First-principles data

hydroxyl-covered (0001) face of alpha-Al<sub>2</sub>O<sub>3</sub> bearing 15.3 bridged OH groups per square nanometre, surface O atom (bonded to H and 2 Al, and to W of the adsorbate; donating 2 H bonds to O; 0.1 Å below the adsorbate-free surface's top heavy atom; one of 2 alike) beside the adsorbed product of the step O-WCl4* + H2O → O-WCl3(OH)* + HCl (earlier: WCl5 binds at O-H and loses Cl as HCl), θ = 0.73 nm⁻²
functional: r2SCAN+rVV10
remark: the product may have lower forms
bond length O-H: 0.98 Å
shortest bond length O-Al: 1.88 Å
longest bond length O-Al: 2.00 Å
bond length O-W (to the adsorbate): 2.26 Å
shortest hydrogen-bond length from H to its acceptor (donated to O): 1.97 Å